Relaxed structures from a DFT study of Ir on Ga's site in GaAs (F-43m)

They can include metastable forms and reference structures, such as a clean host or a free molecule. Learned potentials proposed many of the starting structures, and made any amorphous part.

A periodic cell (As108Ga107Ir, net moment 2 μB), relaxed in HSE06:
216
Lattice="0 0 -17.0037 17.0042 0 0 0 -17.0043 0" pbc="T T T"
Ir 16.981 -16.982 -16.971
Ga 0 -5.673 -17.001
Ga 5.666 -5.666 -16.999
Ga 2.839 -2.838 -16.974
Ga 5.673 0 -17.001
As 1.454 -15.622 -15.665
As 15.62 -1.453 -15.663
As 7.089 -15.586 -15.585
As 12.755 -15.588 -15.598
As 9.922 -12.755 -15.589
As 15.588 -12.756 -15.599
As 4.27 -12.736 -15.58
As 1.418 -9.918 -15.587
As 7.091 -9.917 -15.585
As 12.755 -9.923 -15.589
As 4.253 -7.089 -15.585
As 9.917 -7.091 -15.585
As 15.586 -7.089 -15.585
As 1.421 -4.267 -15.578
As 7.089 -4.254 -15.585
As 12.736 -4.27 -15.58
As 4.267 -1.421 -15.578
As 9.918 -1.418 -15.587
Ga 0.008 -14.199 -14.218
Ga 5.674 -14.17 -14.167
Ga 11.34 -14.174 -14.173
Ga 2.837 -11.333 -14.17
Ga 8.507 -11.339 -14.17
Ga 14.174 -11.341 -14.173
Ga 0.002 -8.504 -14.168
Ga 5.671 -8.504 -14.167
Ga 11.339 -8.507 -14.17
Ga 2.839 -5.678 -14.162
Ga 8.504 -5.671 -14.167
Ga 14.17 -5.674 -14.167
Ga 5.678 -2.839 -14.162
Ga 11.333 -2.838 -14.169
Ga 17.002 -2.844 -14.181
Ga 2.845 0.002 -14.181
Ga 8.504 -0.002 -14.168
Ga 14.197 -0.008 -14.217
As 4.257 -15.586 -12.752
As 9.923 -15.589 -12.754
As 15.598 -15.599 -12.779
As 1.42 -12.773 -12.776
As 7.09 -12.753 -12.75
As 12.757 -12.757 -12.758
As 9.921 -9.921 -12.752
As 15.589 -9.923 -12.754
As 12.753 -7.09 -12.75
As 4.253 -4.253 -12.751
As 15.586 -4.257 -12.752
As 1.417 -1.417 -12.773
As 12.772 -1.42 -12.775
As 4.252 -9.918 -12.748
As 1.417 -7.09 -12.748
As 7.085 -7.085 -12.75
As 9.918 -4.252 -12.748
As 7.09 -1.417 -12.747
Ga 14.18 -14.18 -11.353
Ga 2.836 -14.174 -11.34
Ga 8.506 -14.173 -11.334
Ga 0.002 -11.35 -11.349
Ga 5.67 -11.338 -11.334
Ga 11.34 -11.34 -11.338
Ga 2.835 -8.504 -11.33
Ga 8.503 -8.503 -11.335
Ga 14.173 -8.506 -11.334
Ga 0.001 -5.67 -11.334
Ga 5.668 -5.668 -11.331
Ga 11.338 -5.67 -11.334
Ga 2.83 -2.83 -11.344
Ga 8.504 -2.835 -11.33
Ga 14.174 -2.836 -11.34
Ga 0.005 -0.005 -11.349
Ga 5.669 -0.001 -11.334
Ga 11.35 -0.002 -11.348
As 1.416 -15.59 -9.925
As 7.085 -15.588 -9.918
As 12.762 -15.59 -9.928
As 4.249 -12.755 -9.92
As 9.922 -12.754 -9.92
As 15.59 -12.762 -9.928
As 1.416 -9.927 -9.922
As 7.085 -9.918 -9.918
As 12.754 -9.922 -9.92
As 4.249 -7.082 -9.913
As 9.918 -7.085 -9.918
As 15.588 -7.085 -9.918
As 1.417 -4.247 -9.921
As 7.082 -4.249 -9.913
As 12.754 -4.249 -9.92
As 4.247 -1.417 -9.921
As 9.926 -1.416 -9.922
As 15.59 -1.416 -9.925
Ga 0.001 -14.175 -8.503
Ga 5.666 -14.172 -8.501
Ga 11.342 -14.173 -8.509
Ga 2.833 -11.339 -8.5
Ga 8.503 -11.337 -8.503
Ga 14.173 -11.342 -8.509
Ga -0.001 -8.502 -8.501
Ga 5.667 -8.501 -8.5
Ga 11.336 -8.503 -8.503
Ga 2.831 -5.661 -8.498
Ga 8.501 -5.667 -8.5
Ga 14.172 -5.666 -8.501
Ga 0.001 -2.831 -8.502
Ga 5.661 -2.831 -8.498
Ga 11.34 -2.833 -8.5
Ga 2.831 -0.001 -8.502
Ga 8.502 0.001 -8.501
Ga 14.175 -0.001 -8.503
As 4.245 -15.587 -7.082
As 9.922 -15.587 -7.09
As 15.588 -15.588 -7.083
As 1.416 -12.757 -7.084
As 7.083 -12.752 -7.088
As 12.755 -12.755 -7.09
As 4.248 -9.917 -7.085
As 9.918 -9.918 -7.086
As 15.587 -9.921 -7.09
As 1.413 -7.075 -7.079
As 7.082 -7.082 -7.083
As 12.752 -7.083 -7.087
As 4.243 -4.243 -7.075
As 9.917 -4.248 -7.085
As 15.587 -4.245 -7.082
As 1.413 -1.413 -7.081
As 7.075 -1.413 -7.079
As 12.757 -1.416 -7.084
Ga 5.653 -17.001 -5.654
Ga 2.83 -14.172 -5.66
Ga 8.503 -14.17 -5.675
Ga 14.17 -14.169 -5.668
Ga -0.001 -11.336 -5.671
Ga 5.667 -11.334 -5.669
Ga 11.337 -11.337 -5.673
Ga 2.832 -8.497 -5.668
Ga 8.501 -8.501 -5.668
Ga 14.17 -8.503 -5.675
Ga 5.664 -5.664 -5.667
Ga 11.334 -5.667 -5.669
Ga 17.001 -5.652 -5.653
Ga 2.825 -2.825 -5.655
Ga 8.497 -2.832 -5.668
Ga 14.173 -2.83 -5.66
Ga -0.001 0.002 -5.657
Ga 11.336 0.001 -5.671
As 7.088 -15.586 -4.255
As 12.749 -15.584 -4.254
As 4.251 -12.752 -4.252
As 9.916 -12.751 -4.257
As 15.584 -12.749 -4.254
As 1.416 -9.917 -4.255
As 7.082 -9.916 -4.252
As 12.751 -9.916 -4.256
As 9.916 -7.082 -4.252
As 15.587 -7.087 -4.255
As 12.752 -4.251 -4.252
As 9.917 -1.416 -4.255
As 1.407 -15.581 -4.236
As 4.246 -7.079 -4.25
As 1.407 -4.223 -4.22
As 7.079 -4.246 -4.25
As 4.224 -1.407 -4.221
As 15.581 -1.407 -4.236
Ga 2.804 -16.982 -2.785
Ga 14.164 -16.992 -2.821
Ga 5.676 -14.165 -2.84
Ga 11.333 -14.168 -2.84
Ga 16.991 -14.165 -2.821
Ga 2.834 -11.332 -2.837
Ga 8.502 -11.333 -2.838
Ga 14.168 -11.333 -2.84
Ga 0 -8.503 -2.836
Ga 5.665 -8.497 -2.834
Ga 11.334 -8.502 -2.838
Ga 2.829 -5.663 -2.828
Ga 8.498 -5.665 -2.834
Ga 14.166 -5.676 -2.84
Ga 5.663 -2.829 -2.828
Ga 11.332 -2.834 -2.837
Ga 16.982 -2.803 -2.784
Ga 8.503 0 -2.836
As 4.266 -15.575 -1.413
As 9.919 -15.587 -1.42
As 15.607 -15.607 -1.393
As 7.089 -12.75 -1.419
As 1.42 -12.748 -1.42
As 12.748 -12.748 -1.427
As 4.252 -9.917 -1.419
As 9.917 -9.917 -1.419
As 15.587 -9.919 -1.42
As 1.416 -7.087 -1.417
As 7.082 -7.082 -1.417
As 12.75 -7.089 -1.419
As 9.917 -4.252 -1.419
As 15.575 -4.265 -1.412
As 4.246 -4.246 -1.413
As 7.087 -1.416 -1.417
As 12.748 -1.42 -1.42
As 1.373 -1.37 -1.301
Ga 8.504 -14.17 -0.001
Ga 14.165 -14.165 -0.011
Ga 2.864 -14.139 -0.009
Ga 0.003 -11.334 -0.004
Ga 5.678 -11.327 -0.004
Ga 11.335 -11.335 -0.003
Ga 2.835 -8.503 0
Ga 8.501 -8.501 -0.003
Ga 14.171 -8.504 -0.001
Ga 11.327 -5.678 -0.004
Ga 14.139 -2.863 -0.008
Ga 8.503 -2.835 0
Ga 11.334 -0.003 -0.004
